Simulation summary

According to r²SCAN+rVV10, a-Si0.93Sr0.07O0.48N0.97 (remark: a learned potential made the glass) has a phonon heat capacity Cv(500 K) in the harmonic approximation of 0.890 J/g·K and a phonon heat capacity Cv(600 K) in the harmonic approximation of 0.953 J/g·K.

At the r²SCAN+rVV10 level, a-Al2O3–Y2O3–ZrO2 (67.9 mol% Al2O3, 10.7 mol% Y2O3, 21.4 mol% ZrO2) (remark: a learned potential made the glass) shows a mass per unit volume of 3.74 g/cm^3.

At the r²SCAN+rVV10 level, a-Sb29Se71 (at.%) (remark: a learned potential made the glass) shows a phonon heat capacity Cv(500 K) in the harmonic approximation of 0.269 J/g·K and a phonon heat capacity Cv(600 K) in the harmonic approximation of 0.270 J/g·K.

According to r²SCAN with HSE06's shift, a-(Al2O3)0.266(BaO)0.443(SiO2)0.291 (remark: a learned potential made the glass) has a calculated Tauc bandgap Eg of 5.700 eV and a refractive index at 633 nm of 1.680.

According to r²SCAN+rVV10, amorphous Zn55Sn33W12 oxide (remark: a learned potential made the glass) has a density (d) of 6.293 g/cm^3, a Young's modulus of elasticity of 98.111 GPa, an average cation coordination number of 5.013, an average bond distance of 2.007 angstrom and a ΔE_form of -1.772 eV atom⁻¹.

According to r²SCAN, a-Hf0.85Sc0.08Si0.07O1.63N0.22 (remark: a learned potential made the glass) has an ε(0) of 19.829.

At the r²SCAN level, a Hf dopant on a Si site in a-O45.45Si36.36N18.18 (averaged over sites) (remark: the same calculation in HSE06 failed its lab check in oxides; a learned potential made the glass) shows a (+/0) defect level above the top of the valence band of -0.29 eV and a (0/−) defect level above the top of the valence band of 3.96 eV.

At the r²SCAN level, Ni57Zr35Si8 amorphous alloy (at.%) (remark: a learned potential made the glass; this method failed its lab check) shows a total thermal conductivity k (100 K) of 1.83 W/(m K), a total thermal conductivity k (150 K) of 2.57 W/(m K), a total thermal conductivity k (200 K) of 3.26 W/(m K), a total thermal conductivity k (250 K) of 3.94 W/(m K), a total thermal conductivity k (400 K) of 6.00 W/(m K) and a total thermal conductivity k (500 K) of 7.40 W/(m K).